Relaxed structures from a DFT study of CH2CH2OH adsorbed on Mo(110) precovered with 1.1 PhMe per nm²

They can include metastable forms and reference structures, such as a clean host or a free molecule. Learned potentials proposed many of the starting structures, and made any amorphous part.

A slab (C16H21Mo100O), relaxed in rev-vdW-DF2 with the first 50 atoms held:
138
Lattice="13.6343 0 0 -4.5448 12.8545 0 0 0 25" pbc="T T F"
Mo 0 0 6
Mo 2.727 0 6
Mo 5.454 0 6
Mo 8.181 0 6
Mo 10.907 0 6
Mo -0.909 2.571 6
Mo 1.818 2.571 6
Mo 4.545 2.571 6
Mo 7.272 2.571 6
Mo 9.998 2.571 6
Mo -1.818 5.142 6
Mo 0.909 5.142 6
Mo 3.636 5.142 6
Mo 6.363 5.142 6
Mo 9.089 5.142 6
Mo -2.727 7.713 6
Mo 0 7.713 6
Mo 2.727 7.713 6
Mo 5.454 7.713 6
Mo 8.181 7.713 6
Mo -3.636 10.284 6
Mo -0.909 10.284 6
Mo 1.818 10.284 6
Mo 4.545 10.284 6
Mo 7.272 10.284 6
Mo 0.909 1.286 8.226
Mo 3.636 1.286 8.226
Mo 6.363 1.286 8.226
Mo 9.089 1.286 8.226
Mo 11.816 1.286 8.226
Mo 0 3.856 8.226
Mo 2.727 3.856 8.226
Mo 5.454 3.856 8.226
Mo 8.181 3.856 8.226
Mo 10.907 3.856 8.226
Mo -0.909 6.427 8.226
Mo 1.818 6.427 8.226
Mo 4.545 6.427 8.226
Mo 7.272 6.427 8.226
Mo 9.999 6.427 8.226
Mo -1.818 8.998 8.226
Mo 0.909 8.998 8.226
Mo 3.636 8.998 8.226
Mo 6.363 8.998 8.226
Mo 9.089 8.998 8.226
Mo -2.727 11.569 8.226
Mo 0 11.569 8.226
Mo 2.727 11.569 8.226
Mo 5.454 11.569 8.226
Mo 8.181 11.569 8.226
Mo 2.735 0.001 10.449
Mo 10.007 2.579 10.439
Mo 6.369 5.141 10.449
Mo 8.186 7.706 10.432
Mo -3.628 10.275 10.433
Mo 1.822 10.275 10.441
Mo -4.537 12.831 10.44
Mo 3.641 12.848 10.445
Mo 10.897 0.021 10.453
Mo -0.897 2.56 10.469
Mo 1.829 2.563 10.457
Mo 4.533 2.573 10.461
Mo 7.282 2.561 10.469
Mo -1.811 5.138 10.455
Mo 0.913 5.135 10.462
Mo 9.098 5.141 10.466
Mo 3.643 5.151 10.453
Mo -0.016 7.725 10.467
Mo 2.732 7.711 10.46
Mo 5.46 7.712 10.459
Mo 10.894 7.716 10.453
Mo -0.912 10.303 10.458
Mo 4.53 10.286 10.451
Mo 7.264 10.288 10.469
Mo 0.917 12.845 10.482
Mo 3.689 1.247 12.642
Mo 0.93 1.302 12.588
Mo 6.327 1.349 12.623
Mo 11.827 1.285 12.575
Mo -0.014 3.887 12.633
Mo 5.487 3.873 12.582
Mo 8.195 3.873 12.591
Mo 10.923 3.857 12.586
Mo -0.874 6.406 12.598
Mo 1.824 6.433 12.603
Mo 4.545 6.404 12.599
Mo 7.268 6.427 12.578
Mo 10.019 6.42 12.588
Mo 0.933 8.989 12.573
Mo 3.65 8.975 12.59
Mo 6.367 8.96 12.57
Mo 0.027 11.542 12.588
Mo 8.18 11.596 12.565
Mo 9.089 1.279 12.69
Mo 2.7 3.886 12.653
Mo 9.107 8.984 12.665
Mo -2.726 11.539 12.681
Mo 5.492 11.534 12.733
Mo 2.754 11.574 12.705
Mo -1.785 8.973 12.754
C 1.259 2.854 14.38
C 7.579 0.532 14.582
H 3.308 3.858 14.596
C 9.34 10.792 14.621
H 0.93 1.795 14.653
H 6.702 1.176 14.842
C 10.29 8.508 14.827
C 9.137 9.363 14.848
C -1.85 10.489 14.837
C 4.021 11.139 14.832
C 10.019 0.315 14.868
C 8.865 1.156 14.881
H 0.499 3.481 14.906
C -1.98 9.035 14.932
C -2.983 11.374 14.869
H 8.479 11.448 14.872
C 5.352 11.723 14.919
C 2.824 11.954 14.87
O 3.348 1.78 14.953
H 4.315 1.986 15.021
C 2.625 3.034 15.035
H 10.976 0.747 15.188
H 10.156 7.473 15.17
H 3.926 10.108 15.197
H -0.895 10.896 15.185
H 8.914 2.157 15.314
H 8.211 9.005 15.301
H -2.884 12.354 15.339
H 6.138 11.146 15.412
H -1.051 7.191 15.594
H 0.041 8.588 15.597
H 0.792 12.125 15.584
C -0.997 8.274 15.795
H 1.501 10.494 15.767
C 1.717 11.572 15.82
H 2.549 3.344 16.093
H -1.212 8.439 16.869
H 1.997 11.816 16.863

A slab (C16H21Mo100O), relaxed in rev-vdW-DF2 with the first 50 atoms held:
138
Lattice="13.6343 0 0 -4.5448 12.8545 0 0 0 25" pbc="T T F"
Mo 0 0 6
Mo 2.727 0 6
Mo 5.454 0 6
Mo 8.181 0 6
Mo 10.907 0 6
Mo -0.909 2.571 6
Mo 1.818 2.571 6
Mo 4.545 2.571 6
Mo 7.272 2.571 6
Mo 9.998 2.571 6
Mo -1.818 5.142 6
Mo 0.909 5.142 6
Mo 3.636 5.142 6
Mo 6.363 5.142 6
Mo 9.089 5.142 6
Mo -2.727 7.713 6
Mo 0 7.713 6
Mo 2.727 7.713 6
Mo 5.454 7.713 6
Mo 8.181 7.713 6
Mo -3.636 10.284 6
Mo -0.909 10.284 6
Mo 1.818 10.284 6
Mo 4.545 10.284 6
Mo 7.272 10.284 6
Mo 0.909 1.286 8.226
Mo 3.636 1.286 8.226
Mo 6.363 1.286 8.226
Mo 9.089 1.286 8.226
Mo 11.816 1.286 8.226
Mo 0 3.856 8.226
Mo 2.727 3.856 8.226
Mo 5.454 3.856 8.226
Mo 8.181 3.856 8.226
Mo 10.907 3.856 8.226
Mo -0.909 6.427 8.226
Mo 1.818 6.427 8.226
Mo 4.545 6.427 8.226
Mo 7.272 6.427 8.226
Mo 9.999 6.427 8.226
Mo -1.818 8.998 8.226
Mo 0.909 8.998 8.226
Mo 3.636 8.998 8.226
Mo 6.363 8.998 8.226
Mo 9.089 8.998 8.226
Mo -2.727 11.569 8.226
Mo 0 11.569 8.226
Mo 2.727 11.569 8.226
Mo 5.454 11.569 8.226
Mo 8.181 11.569 8.226
Mo 7.273 2.564 10.436
Mo 0.922 5.132 10.44
Mo 9.092 5.14 10.435
Mo 3.634 5.151 10.438
Mo -2.726 7.714 10.439
Mo 2.726 7.717 10.45
Mo -0.899 10.29 10.439
Mo 4.55 10.289 10.446
Mo 0.899 12.852 10.449
Mo 9.072 12.853 10.44
Mo 2.713 0.009 10.481
Mo 8.16 0.002 10.452
Mo 10.884 0.014 10.46
Mo -0.901 2.554 10.451
Mo 1.824 2.569 10.467
Mo 4.545 2.571 10.478
Mo 9.993 2.59 10.457
Mo 6.372 5.142 10.476
Mo 11.806 5.143 10.473
Mo -0.008 7.714 10.463
Mo 5.447 7.718 10.45
Mo 8.186 7.691 10.457
Mo -3.618 10.283 10.454
Mo 1.825 10.28 10.466
Mo 7.292 10.275 10.458
Mo 3.59 1.218 12.637
Mo 11.869 1.269 12.586
Mo 10.937 3.818 12.586
Mo -0.002 3.86 12.579
Mo 2.716 3.896 12.65
Mo 5.424 3.899 12.578
Mo -0.853 6.379 12.612
Mo 1.826 6.445 12.587
Mo 4.549 6.456 12.597
Mo 7.242 6.465 12.582
Mo 0.925 8.995 12.593
Mo 3.636 8.997 12.61
Mo 6.332 9.02 12.588
Mo -2.761 11.534 12.556
Mo 0.003 11.546 12.563
Mo 2.75 11.561 12.59
Mo 5.461 11.553 12.581
Mo 8.17 11.594 12.582
Mo 0.94 1.323 12.697
Mo 6.363 1.291 12.686
Mo 9.112 1.26 12.743
Mo 8.189 3.836 12.66
Mo 9.997 6.449 12.664
Mo -1.821 8.982 12.677
Mo 9.058 9.014 12.74
C 6.618 3.072 14.621
C -2.076 7.206 14.613
C 2.226 1.329 14.654
C 7.631 0.816 14.818
H 3.258 0.895 14.804
C 9.08 2.835 14.799
C 7.922 3.69 14.844
C 10.254 6.593 14.845
C 9.101 7.456 14.801
C -3.072 9.464 14.825
C 8.984 1.374 14.915
C 6.453 1.643 14.863
O 2.834 3.664 14.89
H 5.746 3.705 14.891
H -1.2 6.569 14.878
C -1.901 8.633 14.86
C 9.206 8.915 14.917
H 1.583 0.539 15.089
H 10.035 3.261 15.139
H 8.143 7.035 15.14
H -2.962 10.5 15.172
H 2.982 12.634 15.168
H 2.603 4.522 15.298
H 7.984 4.665 15.332
H 10.19 5.621 15.339
H -0.987 8.999 15.331
H 5.557 1.273 15.364
C 2.078 2.571 15.509
H 11.017 1.009 15.58
H 1.017 2.866 15.578
H 7.175 9.29 15.586
H 8.221 10.726 15.59
H 5.43 12.425 15.602
C 9.992 0.658 15.786
C 8.202 9.64 15.784
H 2.49 2.445 16.527
H 9.774 0.83 16.858
H 8.423 9.477 16.858

A slab (C16H21Mo100O), relaxed in rev-vdW-DF2 with the first 50 atoms held:
138
Lattice="13.6343 0 0 -4.5448 12.8545 0 0 0 25" pbc="T T F"
Mo 0 0 6
Mo 2.727 0 6
Mo 5.454 0 6
Mo 8.181 0 6
Mo 10.907 0 6
Mo -0.909 2.571 6
Mo 1.818 2.571 6
Mo 4.545 2.571 6
Mo 7.272 2.571 6
Mo 9.998 2.571 6
Mo -1.818 5.142 6
Mo 0.909 5.142 6
Mo 3.636 5.142 6
Mo 6.363 5.142 6
Mo 9.089 5.142 6
Mo -2.727 7.713 6
Mo 0 7.713 6
Mo 2.727 7.713 6
Mo 5.454 7.713 6
Mo 8.181 7.713 6
Mo -3.636 10.284 6
Mo -0.909 10.284 6
Mo 1.818 10.284 6
Mo 4.545 10.284 6
Mo 7.272 10.284 6
Mo 0.909 1.286 8.226
Mo 3.636 1.286 8.226
Mo 6.363 1.286 8.226
Mo 9.089 1.286 8.226
Mo 11.816 1.286 8.226
Mo 0 3.856 8.226
Mo 2.727 3.856 8.226
Mo 5.454 3.856 8.226
Mo 8.181 3.856 8.226
Mo 10.907 3.856 8.226
Mo -0.909 6.427 8.226
Mo 1.818 6.427 8.226
Mo 4.545 6.427 8.226
Mo 7.272 6.427 8.226
Mo 9.999 6.427 8.226
Mo -1.818 8.998 8.226
Mo 0.909 8.998 8.226
Mo 3.636 8.998 8.226
Mo 6.363 8.998 8.226
Mo 9.089 8.998 8.226
Mo -2.727 11.569 8.226
Mo 0 11.569 8.226
Mo 2.727 11.569 8.226
Mo 5.454 11.569 8.226
Mo 8.181 11.569 8.226
Mo 2.74 0.009 10.447
Mo 9.993 2.579 10.437
Mo 0.905 5.13 10.447
Mo 3.623 5.149 10.445
Mo -1.815 5.153 10.447
Mo 2.731 7.708 10.437
Mo 8.176 7.695 10.443
Mo -0.915 10.293 10.445
Mo 4.552 10.29 10.447
Mo 3.624 12.851 10.442
Mo 5.451 0.009 10.462
Mo 10.905 0.001 10.473
Mo 1.824 2.568 10.458
Mo 4.548 2.575 10.453
Mo 7.281 2.559 10.453
Mo 12.721 2.577 10.464
Mo 6.361 5.143 10.479
Mo 9.104 5.132 10.453
Mo 0.007 7.706 10.462
Mo 5.448 7.731 10.454
Mo 10.895 7.709 10.463
Mo 1.822 10.284 10.467
Mo 7.287 10.272 10.483
Mo 9.995 10.285 10.456
Mo -4.536 12.837 10.455
Mo 0.918 1.307 12.576
Mo 3.622 1.267 12.609
Mo 6.341 1.298 12.588
Mo 11.877 1.271 12.583
Mo 2.747 3.842 12.584
Mo 5.441 3.843 12.571
Mo 0.008 3.864 12.577
Mo -0.907 6.413 12.582
Mo 7.292 6.441 12.572
Mo 9.987 6.45 12.591
Mo -1.757 8.956 12.581
Mo 0.86 9.04 12.614
Mo 6.365 8.971 12.581
Mo 9.127 9.01 12.641
Mo -2.722 11.54 12.629
Mo -0.023 11.567 12.606
Mo 2.715 11.581 12.569
Mo 5.428 11.552 12.555
Mo 9.092 1.302 12.681
Mo 10.896 3.854 12.681
Mo 1.839 6.43 12.675
Mo 3.625 8.986 12.671
Mo 8.184 11.554 12.701
Mo 8.162 3.871 12.752
Mo 4.558 6.417 12.761
C 9.434 10.694 14.39
H 7.474 11.796 14.547
C 10.671 2.03 14.589
C 2.041 8.232 14.617
H 9.428 9.598 14.691
H -3.175 11.049 14.715
C 8.231 2.264 14.839
C 3.054 5.983 14.847
C 4.498 8.008 14.821
C 9.375 1.386 14.864
H 11.553 1.406 14.863
C 10.853 3.456 14.872
C 8.363 3.709 14.935
C 9.693 4.285 14.903
C 4.402 6.549 14.939
C 1.876 6.802 14.858
H 1.157 8.861 14.875
C 3.337 8.856 14.856
H 0.225 0.31 15.217
H 7.275 1.843 15.179
H 2.952 4.947 15.197
H 9.798 5.319 15.25
H 5.448 8.444 15.161
C 8.4 11.46 15.209
H 11.783 3.803 15.327
H 0.96 6.43 15.322
H 3.393 9.839 15.327
H 5.486 12.215 15.321
H 7.564 4.271 15.42
H 5.388 4.754 15.633
H 6.43 6.206 15.611
H 3.763 12.532 15.643
C 9.315 0.121 15.685
C 5.408 5.842 15.815
H 7.896 10.813 15.944
O 8.875 12.591 15.89
H 9.562 0.327 16.744
H 5.188 6.016 16.886

A slab (C16H21Mo100O), relaxed in rev-vdW-DF2 with the first 50 atoms held:
138
Lattice="13.6343 0 0 -4.5448 12.8545 0 0 0 25" pbc="T T F"
Mo 0 0 6
Mo 2.727 0 6
Mo 5.454 0 6
Mo 8.181 0 6
Mo 10.907 0 6
Mo -0.909 2.571 6
Mo 1.818 2.571 6
Mo 4.545 2.571 6
Mo 7.272 2.571 6
Mo 9.998 2.571 6
Mo -1.818 5.142 6
Mo 0.909 5.142 6
Mo 3.636 5.142 6
Mo 6.363 5.142 6
Mo 9.089 5.142 6
Mo -2.727 7.713 6
Mo 0 7.713 6
Mo 2.727 7.713 6
Mo 5.454 7.713 6
Mo 8.181 7.713 6
Mo -3.636 10.284 6
Mo -0.909 10.284 6
Mo 1.818 10.284 6
Mo 4.545 10.284 6
Mo 7.272 10.284 6
Mo 0.909 1.286 8.226
Mo 3.636 1.286 8.226
Mo 6.363 1.286 8.226
Mo 9.089 1.286 8.226
Mo 11.816 1.286 8.226
Mo 0 3.856 8.226
Mo 2.727 3.856 8.226
Mo 5.454 3.856 8.226
Mo 8.181 3.856 8.226
Mo 10.907 3.856 8.226
Mo -0.909 6.427 8.226
Mo 1.818 6.427 8.226
Mo 4.545 6.427 8.226
Mo 7.272 6.427 8.226
Mo 9.999 6.427 8.226
Mo -1.818 8.998 8.226
Mo 0.909 8.998 8.226
Mo 3.636 8.998 8.226
Mo 6.363 8.998 8.226
Mo 9.089 8.998 8.226
Mo -2.727 11.569 8.226
Mo 0 11.569 8.226
Mo 2.727 11.569 8.226
Mo 5.454 11.569 8.226
Mo 8.181 11.569 8.226
Mo 2.704 0.013 10.447
Mo -0.908 2.565 10.437
Mo 1.811 2.593 10.448
Mo 4.556 2.57 10.445
Mo 0.909 5.14 10.433
Mo 6.364 5.139 10.441
Mo 9.084 5.146 10.442
Mo 2.728 7.724 10.44
Mo -3.631 10.285 10.447
Mo 1.837 10.274 10.447
Mo 6.347 12.849 10.446
Mo 9.068 12.853 10.447
Mo 8.175 0.008 10.48
Mo 7.282 2.567 10.456
Mo 10.015 2.571 10.471
Mo -1.811 5.14 10.477
Mo 3.629 5.143 10.472
Mo 0.007 7.688 10.461
Mo 5.445 7.718 10.47
Mo 8.177 7.712 10.454
Mo 10.903 7.718 10.452
Mo -0.884 10.273 10.46
Mo 4.535 10.297 10.456
Mo 7.277 10.277 10.466
Mo 0.916 12.847 10.451
Mo -0.038 11.559 12.547
Mo 3.637 1.264 12.567
Mo 6.306 1.255 12.639
Mo 9.128 1.275 12.64
Mo 2.758 3.808 12.578
Mo 5.47 3.841 12.607
Mo 8.171 3.886 12.568
Mo 10.861 3.916 12.611
Mo 4.59 6.368 12.605
Mo 7.271 6.437 12.608
Mo 9.987 6.431 12.606
Mo -0.939 6.469 12.594
Mo -1.855 9.006 12.588
Mo 6.373 8.992 12.588
Mo 9.092 8.987 12.616
Mo -2.726 11.543 12.582
Mo 5.459 11.563 12.569
Mo 8.202 11.554 12.581
Mo 0.94 1.258 12.731
Mo 11.839 1.291 12.683
Mo 0 3.833 12.652
Mo 1.825 6.429 12.654
Mo 0.89 9.009 12.746
Mo 3.602 9.016 12.69
Mo 2.734 11.636 12.676
C 6.748 0.024 14.625
C 12.096 3.058 14.608
C 3.338 7.083 14.614
H 6.058 0.928 14.71
C 13.13 0.818 14.844
C 0.923 2.845 14.775
C -0.241 3.692 14.832
C 2.031 6.481 14.836
C 0.88 7.345 14.766
C 0.841 1.385 14.909
O 8.798 1.364 14.917
C 11.948 1.629 14.863
H 8.295 2.213 14.94
H 11.213 3.681 14.88
H 4.208 6.437 14.876
C 3.519 8.508 14.864
C 0.991 8.801 14.928
C 2.35 9.337 14.888
H 1.88 3.278 15.105
H -0.086 6.921 15.086
H 1.573 12.124 15.129
H 8.489 12.635 15.189
H 11.031 1.252 15.315
H -0.19 4.66 15.335
H 1.954 5.499 15.306
H 4.436 8.859 15.341
H 2.474 10.344 15.289
C 7.959 0.32 15.497
H 2.89 1.048 15.534
H -1.05 9.12 15.585
H -0.047 10.579 15.638
H 4.075 12.297 15.586
H -2.68 12.451 15.586
C 1.874 0.685 15.764
C -0.034 9.49 15.803
H 7.686 0.658 16.514
H 1.677 0.862 16.839
H 0.177 9.303 16.874
